## Pd<sub>5</sub>Al<sub>2</sub> intermetallic in C2/c
r²SCAN+SOC results
remark: doubtful: it includes the strain energy of another functional's geometry
ΔH<sub>f</sub>: -0.68 eV per atom